Calculated properties

- α-cristobalite SiO2(101) with 4.9 single silanols per nm², etch step (*O)2GeF2 + H2O(g) → (*O)GeF2(OH) + *OH (H2O breaking the Ge-O back bond; once the site has reacted with 1 HF; Ge in place of the reacting Si atom), 1.63 nm² cell: r²SCAN+rVV10 (remark: not checked against measurements) pre-reaction adsorption energy (negative = favorable) -0.66 eV, ΔE (separated reactants → product) -0.18 eV, reaction energy from separated reactants to product at the most favorable site found -0.37 eV
- clean Si(001)-2×1, reaction PH3(g) → PH2* + H* (dissociative adsorption; PH2 goes to the Si atom and H to the Ge atom) at the two atoms of one dimer (bare Si and bare Ge), 2.36 nm² cell: HSE06-D3(BJ)//r²SCAN+rVV10 (remark: not checked against measurements) adsorption energy prior to reaction, negative for binding -1.48 eV, reaction energy ΔE, separated reactants → product -2.00 eV
- otherwise H-passivated Si(001)-2×1 surface with rebonded SB steps, reaction Si3H8(g) → Si2H5* + SiH3* (dissociative adsorption) at two neighbouring rebonded atoms at a step's foot (bare Si and bare Si), in-plane supercell area 4.73 nm²: RPBE//r²SCAN+rVV10 (remark: not checked against measurements) adsorption energy prior to reaction, negative for binding 0.29 eV, reaction energy ΔE, separated reactants → product -1.97 eV
- Ru(0001) with an ordered (2×2) adlayer of hcp-site O at θ = 1/4, reaction H2 → H* + H* (dissociative adsorption), in-plane supercell area 1.01 nm²: r²SCAN+rVV10 (remark: not checked against measurements) adsorption energy prior to reaction, negative for binding -0.70 eV, reaction energy ΔE, separated reactants → product -0.73 eV, reaction energy at the most stable site found, from separated reactants to product -0.87 eV
- Si(001)-2x1:H containing one P atom in the subsurface position right below the reaction site, reaction Si3H8(g) + H* → SiH3* + Si2H6(g) (exchange with a surface group; the molecule's Si atom gives one of its own H atoms to the leaving group, and takes the surface's) at a surface Si atom, in-plane supercell area 2.36 nm²: HSE06-D3(BJ)//r²SCAN+rVV10 (remark: not checked against measurements; its electronic state is in doubt) adsorption energy prior to reaction, negative for binding -0.67 eV
- β-Si3N4(0001) with 6.0 surface NH2 and 6.0 surface NH species per square nanometre, reaction N-SiH(NMe2)2* + N2H4 → N-SiH(NMe2)(NHNH2)* + HNMe2 (co-reactant's ligand exchange; following N-H* + SiH(NMe2)3 → N-SiH(NMe2)2* + HNMe2; the grafted Si is bonded to one NH of the surface), in-plane supercell area 1.50 nm²: HSE06-D3(BJ)//r²SCAN+rVV10 (remark: not checked against measurements) adsorption energy prior to reaction, negative for binding -0.48 eV, reaction energy ΔE, separated reactants → separated products 0.16 eV, reaction energy from separated reactants to separated products, best site found -0.01 eV, pre-desorption reaction energy, from separated reactants to adsorbed products -0.20 eV, desorption energy of the gas-phase product 0.36 eV
- Si(001)-(2×1) with H on the surrounding sites and one subsurface As atom right under the reaction site, reaction Si2H6(g) → SiH3* + SiH3* (dissociative adsorption) at the two atoms of one dimer (bare Si and bare Si), in-plane supercell area 2.36 nm²: RPBE//r²SCAN+rVV10 (remark: not checked against measurements) adsorption energy prior to reaction, negative for binding 0.36 eV, reaction energy ΔE, separated reactants → product -1.05 eV
- amorphous HfF4, ligand transfer F* + SiCl2(CH3)2 → Cl* + SiFCl(CH3)2, which hands Cl to a top Hf atom (originally bonded to 6 F), 1.39 nm² cell: rev-vdW-DF2//r²SCAN+rVV10 (remark: not checked against measurements; one site of one small amorphous model) pre-reaction adsorption energy, negative for a bound state -0.65 eV, overall reaction energy, separated reactants to separated products -0.21 eV, energy of the adsorbed product state with respect to the separated reactants -0.74 eV, desorption energy of the volatile product 0.53 eV
- H-covered (0001) surface of the 4H polytype of SiC, with bilayer steps, reaction SiHCl(g) + H* → SiH2Cl* (insertion in a surface bond) at a surface C atom at a step's edge, in-plane supercell area 2.62 nm²: HSE06-D3(BJ)//r²SCAN+rVV10 (remark: not checked against measurements) adsorption energy prior to reaction, negative for binding -0.82 eV, reaction energy ΔE, separated reactants → product -2.12 eV
- chlorine-terminated germanium (111) with one Ge-Cl bond per top-layer atom, etch step (*Ge)3GeCl + MeOH(g) → (*Ge)3Ge(OCH3) + HCl(g) (MeOH replacing Cl), A_cell = 1.25 nm²: HSE06-D3(BJ)//r²SCAN+rVV10 with a ωB97M-V cluster correction (remark: not checked against measurements) pre-reaction adsorption energy (negative = favorable) -0.19 eV, overall reaction energy (isolated reactants to isolated products) 0.45 eV, energy change on forming the adsorbed products from the separated reactants 0.27 eV, desorption energy E_des of the volatile product 0.18 eV
- bare monoclinic HfO2(-111), ligand transfer O* + COF2 → O-COF* + F*, which hands F to a top Hf atom (originally bonded to 6 O), 1.31 nm² cell: RPBE//r²SCAN+rVV10 (remark: not checked against measurements) pre-reaction adsorption energy, negative for a bound state 0.03 eV, ΔE_rxn (separated reactants → product) -1.79 eV